Calculated properties

amorphous oxide with a metal composition of In:Ga:Zn = 2:1:1, O atom (bonded to 1 In and 2 Ga at 1.87 to 2.12 Å), defect-free, melt-quenched sample 2 by HSE06 on r²SCAN geometries (remark: such values missed their lab check; a learned potential made the glass) -> ¹⁷O quadrupole coupling constant (C_Q) 5.27 MHz
low-density amorphous InGaZnO$_{4}$ (5.24 g/cm³), O atom (bonded to 1 In, 1 Ga and 1 Zn; 3.92 Å from the defect) at interstitial H (charge -1; as H on metal; nearest metals Zn at 1.8 Å, In at 1.9 Å, In at 2.8 Å, Ga at 2.8 Å and In at 3.1 Å) by DFT-r2SCAN (remark: such values missed their lab check; a learned potential made the glass; usually not the lowest form at this charge; the sign means little, as η is near 1) -> ¹⁷O quadrupole coupling constant (C_Q) 4.42 MHz, EFG asymmetry parameter η 0.90
amorphous oxide with a metal composition of In:Ga:Zn = 1:3:6, O atom (bonded to 1 Ga and 3 Zn; 2.38 Å from the defect) at an O vacancy (charge +2; the missing O was bonded to 1 Ga and 3 Zn; nearest metals Zn at 2.1 Å, Zn at 2.4 Å, Ga at 2.5 Å, Ga at 2.9 Å and Zn at 3.2 Å) by DFT-r2SCAN (remark: such values missed their lab check; a learned potential made the glass; the structure isn't a minimum in HSE06; includes a lasting rearrangement of the glass) -> ¹⁷O quadrupole coupling constant (C_Q) 2.14 MHz, EFG asymmetry parameter η 0.81
amorphous indium zinc oxide with an atomic In:Zn ratio of 1:3, O atom (bonded to 3 In and 1 Zn; 3.63 Å from the defect) at an O vacancy (charge +2; the missing O was bonded to 1 In and 4 Zn; nearest metals Zn at 2.0 Å, Zn at 2.0 Å, In at 2.3 Å, Zn at 2.8 Å and Zn at 2.9 Å) by DFT-r2SCAN (remark: such values missed their lab check; a learned potential made the glass; the sign means little, as η is near 1) -> ¹⁷O quadrupole coupling constant (C_Q) 1.58 MHz, EFG asymmetry parameter η 0.99